transition-state theory on optB88-vdW//r²SCAN+rVV10 (no better than guessing on published processes) run on hydrogen-terminated silicon (100) (2×1, one hydrogen per dimer atom) compared to amorphous SiO2 with 4.1 OH groups per square nanometer, initial uptake of (1-ethyl-1,4-cyclohexadiene)(ethylbenzene)ruthenium with no inhibitor, precursor pressure at the surface 10 Pa (remark: r2SCAN+rVV10 missed its lab check on sticking probabilities; first steps on ideal surfaces, not a film's selectivity; one patch of a glass that a learned potential made; the limits are for a further step that takes 1 s or no time; the reference surface relaxed to a lower form; the slab has a lower form; this approach missed its lab check on selectivity; uptake on H-terminated Si is rough; uptake on SiO2 is rough) finished: lower limit of log10 of the uptake rate on H-terminated Si over that on SiO2 (250 °C) = -4.0, lower limit of log10 of the uptake rate on H-terminated Si over that on SiO2 (350 °C) = -4.6, upper limit of log10 of the uptake rate on H-terminated Si over that on SiO2 (250 °C) = 0.5, upper limit of log10 of the uptake rate on H-terminated Si over that on SiO2 (350 °C) = 1.2